Simulation summary

| Crystal | System | Theory | Remark | ¹⁷O C_Q [MHz] |
|---|---|---|---|---|
| a-InGaZnO4 (low density, 5.53 g/cc) | O atom (bonded to 2 In and 2 Ga; 3.89 Å from the defect) at an O vacancy holding one H (charge +1; as H on metal; the missing O was bonded to 2 In, 1 Ga and 1 Zn; nearest metals Ga at 1.7 Å, Zn at 2.0 Å, In at 2.6 Å, In at 2.9 Å and Ga at 3.2 Å) | HSE06 on r²SCAN geometries | such values missed their lab check; a learned potential made the glass | -2.65 |